Calculated properties

Task: estimate the DFT (r2SCAN) result for NRh2Zr4 (Fd-3m).
Answer: mass per unit volume 8.16 g cm⁻³, energy relative to competing phases -4 meV per atom, atomization energy per atom 6.58 eV atom⁻¹ and density of states at the Fermi energy 0.88 per eV per atom

Q: What does hybrid DFT (HSE06) give for SSb2Te2 (Pnma)?
A: The calculated direct band gap is 0.87 eV.

Q: What does r2SCAN+rVV10 give for Hg3SSe2 (Imm2)?
A: The formation energy per atom is -0.22 eV atom⁻¹.

Q: What does hybrid DFT (HSE06) give for BaSi(PO4)2 (C2/m)?
A: The calculated direct band gap is 7.47 eV.

Task: estimate the DFT (r2SCAN) result for cadmium telluride.
Answer: shear modulus 14 GPa and elastic modulus 38 GPa
Experiment gives it a shear modulus of 14 GPa (polycrystal, 298 K) and a Young's modulus of 36.5 GPa.

Task: estimate the DFT (r2SCAN) result for La8NbO32V7(100) surface (P1).
Answer: specific surface energy 0.56 J/m²

Q: What does DFT (r2SCAN) give for GeNi2PPr (P4/nmm)?
A: The mass per unit volume is 7.48 g cm⁻³, the energy relative to competing phases is 66 meV per atom and the density of states at the Fermi energy is 0.55 per eV per atom.

Q: What does DFT (r2SCAN) give for HfRe2Ta (Fm-3m)?
A: The mass per unit volume is 18.22 g cm⁻³, the energy relative to competing phases is 6 meV per atom, the atomization energy per atom is 7.73 eV atom⁻¹ and the density of states at the Fermi energy is 0.54 per eV per atom.

Q: What does r2SCANh give for Al15As32Ga16In (I-42m)?
A: The calculated band gap with SOC is 1.83 eV, the mass per unit volume is 4.58 g cm⁻³ and the energy relative to competing phases is 6 meV per atom.

Task: estimate the DFT (r2SCAN) result for Co2ZnGe (Fm-3m).
Answer: square root of the Fermi-surface average of v_F² 5.28 10⁵ m/s, ħω_p,a 4.64 eV, plasma frequency along the b axis 4.64 eV and plasma frequency ωp along c 4.64 eV

Task: estimate the the study of adsorption in HSE06+D4 (starting from r2SCAN's structures) result for the (11-3) surface of SrAu2Al3 (C2/m).
Answer: energy of adsorption of OH from the D4-corrected HSE06 hybrid functional -1.52 eV, ΔE_Cl* (HSE06+D4) -2.02 eV and HSE06+D4 adsorption energy difference ΔE_Cl* − ΔE_OH* -0.50 eV

Task: estimate the hybrid DFT (HSE06) result for Li5Mn6O12 (P1).
Answer: calculated energy band gap 2.70 eV

Task: estimate the the study of a defect in HSE06 (with r2SCAN's lattice and size correction) result for Fe on the Be site in BeP4Si2Zn (I-4).
Answer: HSE06 donor charge transition level below the conduction band minimum 1.84 eV, HSE06 acceptor ionisation energy of the defect, measured from the top of the valence band 1.75 eV and deepest defect level from the nearest band edge (HSE06) 0.21 eV

Task: estimate the DFT (r2SCAN) result for barium disilicate (Pnma).
Answer: shear modulus 36 GPa and elastic modulus 90 GPa

Task: estimate the DFT (r2SCAN) result for Ni5TaZn2(116) surface (I4/mmm) (ISPIN = 1).
Answer: specific surface energy 2.24 J/m²

Task: estimate the hybrid DFT (HSE06) result for SSe2Zr (P2_1/m).
Answer: calculated energy band gap 1.28 eV

Q: What does DFT (r2SCAN) give for O4S3Y4(001) surface (Amm2)?
A: The specific surface energy is 1.03 J/m².

Q: What does DFT (r2SCAN) give for O6Ru2Sr (P-31m)?
A: The shear modulus is 43 GPa and the elastic modulus is 113 GPa.

Q: What does DFT (r2SCAN) give for N5TiZr4 (I4/m)?
A: The net magnetization is 0.00 Bohr magnetons per atom.

Task: estimate the hybrid DFT (HSE06) result for AgHg2BSe4 (I-4).
Answer: calculated direct band gap 0.67 eV and calculated band gap with SOC 0.57 eV

Task: estimate the r2SCANh result for Ge5Si11 (P1).
Answer: calculated energy band gap 1.14 eV

Q: What does RPBE give for BiNi2Te(0001) surface (P-6m2) (ISPIN = 1)?
A: The specific surface energy is 0.20 J/m².

Task: estimate the hybrid DFT (HSE06) result for AlCdCuS3 (C222_1) (carriers: holes).
Answer: mh* in the lightest direction (HSE06) 1.84 m₀, largest eigenvalue of the HSE06 hole effective mass tensor 2.15 m₀, assured hole density-of-states effective mass (HSE06) 2.76 m₀, hole Fermi surface complexity factor (HSE06) 3.3, assured p-type complexity factor at the HSE06 level 1.8 and smallest HSE06 direct gap between the top two valence bands near the band edge 0.03 eV

Task: estimate the rev-vdW-DF2 result for TaTe3 (Cmcm).
Answer: atomic volume 26.6 Å3/atom

Task: estimate the DFT (r2SCAN) result for Cu2MnTe2(110) surface (F-43m).
Answer: specific surface energy 0.40 J/m²

Q: What does r2SCAN+rVV10 give for KZr2Te4 (R-3m)?
A: The interlayer sliding barrier is 3.20 meV Å⁻² and the energy barrier for interlayer sliding at the more resistant gap if two exist is 3.20 meV Å⁻².

Task: estimate the r2SCAN, from the elastic constants result for Cu2HgO4 (P-1).
Answer: polycrystalline P-wave velocity VP 3.46 km/s, shear-wave speed in the polycrystal 1.71 km/s and elastic Debye temperature 210 K

Task: estimate the DFT (r2SCAN) result for BaO12Sn4Sr3 (Pm).
Answer: formation energy per atom -2.47 eV atom⁻¹

Q: What does DFT-PBEsol give for AuSc2(201) surface (Pnma)?
A: The specific surface energy is 1.51 J/m².

Task: estimate the r2SCAN+rVV10 result for a neutral Cu vacancy in YCuTe2 (P2/m).
Answer: total magnetic moment difference (cell with one vacancy minus perfect cell) 0.00 Bohr magnetons

Q: What does DFT (r2SCAN) give for In8Sc7Se16Ti(13-1) surface (C2/m)?
A: The specific surface energy is 0.38 J/m².

Task: estimate the r2SCAN+rVV10 result for GeTaTe6 (C2/m).
Answer: mass per unit volume 7.24 g cm⁻³, energy relative to competing phases 16 meV per atom, atomization energy per atom 3.62 eV atom⁻¹ and density of states at the Fermi energy 0.42 per eV per atom